Within LDA, SeS (selenium monosulfide) (space group P1, no. 1) is found to have a theoretical VBM–CBM gap of 1.62 eV.
Experimentally, unstrained BiOBr (P4/nmm) has a band gap of 2.8 eV. tetragonal BiOBr (space group P4/nmm) (-4.5% biaxial strain in the (001) plane) was studied in evGW0@r2SCAN, where its theoretical VBM–CBM gap equals 4.02 eV.
C14H24N2NiO15P4 (space group C2/c) (at 1 GPa) was studied in M08-SO, where its theoretical VBM–CBM gap equals 6.58 eV.
LiY2OsO6 (space group P21/c, no. 14) was studied in HSE06, where its theoretical VBM–CBM gap equals 2.06 eV.